PtNi3Si4 [Pmc21, no. 26] by SevenNet-l3i5 (machine-learned potential) → volume 13.0 Å³/atom